* Nb$_5$SnSe$_8$ [C2/m, no. 12]: r2SCAN principal component of the electric field gradient at the tin site -26.6 ×10²¹ V/m², asymmetry parameter of the electric field gradient at Sn 0.26